First-principles data

We ran transition-state theory on r²SCAN+rVV10 on Mo(CO)6 adsorbed on a full inhibitor layer of acetylacetone (enol) (bound by Hacac → C5H7O2* + ½ H2; 3.4 per nm²), less one molecule per cell, on clean TiN (100) facet (simulation cell cross-section 1.78 nm²) (remark: not checked against measurements; with estimated vibrations) and found that its base-10 logarithm of the rate constant for desorption of the intact molecule in s⁻¹ at 150 °C is 12.7.
We ran transition-state theory on rev-vdW-DF2//r²SCAN+rVV10 on bis(N,N'-diisopropylacetamidinato)manganese adsorbed on a full inhibitor layer of (dimethylamino)trimethylsilane (bound by SiMe3(NMe2) + H* → SiC3H9* + C2H7N; 2.8 per nm²), less one molecule per cell, on amorphous SiO2 with 4.1 OH per nm² (1.45 nm² cell) (remark: not checked against measurements; crowded by its periodic images; one patch of a glass that a learned potential made; the slab has a lower form; with estimated vibrations) and found that its base-10 logarithm of the rate constant for desorption of the intact molecule in s⁻¹ at 150 °C is 11.6.
When HfCl4 adsorbed on a full inhibitor layer of isopropanol (bound by iPrOH → C3H7O* + ½ H2; 3.4 per nm²) on clean Cu(111) (simulation cell cross-section 1.48 nm²) is calculated with transition-state theory on optB88-vdW//r²SCAN+rVV10 (remark: not checked against measurements; the adsorbed precursor has a lower state, perhaps behind a barrier; with estimated vibrations), the base-10 logarithm of the rate constant for desorption of the intact molecule in s⁻¹ at 150 °C is 10.8, the base-10 logarithm of the rate constant for desorption of the intact molecule in s⁻¹ at 250 °C is 11.9 and the base-10 logarithm of the rate constant for desorption of the intact molecule in s⁻¹ at 350 °C is 12.6.